TaV2MoO6 (R3, #146) was studied in DFT-PBE, where its formation enthalpy equals -2.10 eV atom⁻¹.
Within DFT-r2SCAN, Hf7CN6 (R-3m) (-2% biaxial strain in the (0001) plane) is found to have a unit-cell parameter a of 3.139 Å, a unit-cell parameter c of 55.82 Å, a mass per unit volume of 14.07 g cm⁻³, a ⟨dNN⟩ of 2.239 Å, a smallest first-neighbour distance of hafnium of 2.234 Å and a longest Hf bond length in the first coordination shell of 2.286 Å.
Within PBE+D3(BJ), ordered In0.5Al0.5As0.5Sb0.5 (R3m, #160) (-1.5% uniaxial strain along [0001]) is found to have a lowest Γ-point phonon frequency excluding acoustic modes (imaginary reported as negative) of 42.10 1/cm.
Mg5ZnO6 (Cmmm, #65) was studied in DFT-PBEsol, where its longest Zn bond length in the first coordination shell equals 2.140 Å.
Within r2SCAN+rVV10, Cd2BeSeTe2 (P3m1) is found to have a conduction-band effective mass of 0.12 m_0.
HfTi2VO8 (Pm, #6) was studied in DFT-r2SCAN, where its formation enthalpy equals -3.22 eV atom⁻¹.
Within rev-vdW-DF2, AlB3N4 (P-6m2, #187) (at 4 GPa) is found to have a conduction-band effective mass of 0.51 m_0.
Within PET-MAD-S 1.6 (machine-learned potential), hexagonal close-packed osmium is found to have a lowest Γ-point phonon frequency excluding acoustic modes (imaginary reported as negative) of 161.4 1/cm.
Within rSCAN, a freestanding sheet of ordered SnS1.5Se0.5 (remark: doubtful) is found to have an electron affinity χ of 5.17 eV.
ordered Hf0.5Zr0.25Ti0.25O2 (I-42m, #121) (+2% uniaxial strain along [110]) was studied in revTPSS, where its hole effective mass mh* harmonically averaged over directions equals 1.590 m_0, its strain energy equals -0.926 meV per atom and its tension-positive uniaxial stress equals -0.542 GPa.
ZnTe (zinc telluride) (P6_3/mmc, #194) was studied in DFT-PBEsol, where its mass per unit volume equals 7.018 g cm⁻³, its ⟨dNN⟩ equals 2.837 Å, its unit-cell parameter a equals 3.996 Å, its unit-cell parameter c equals 6.604 Å and its average nearest-neighbor distance at the 8-coordinate Zn site equals 2.953 Å. Measurements on ZnTe (F-43m) find a density of 5.64 g/cm³ (300 K).
Within DFT-PBEsol, B1 sodium chloride (+3% uniaxial strain along [111]) is found to have an ε(0) of 6.0. In experiments on unstrained NaCl (rock-salt, Fm-3m), the static permittivity is 5.62.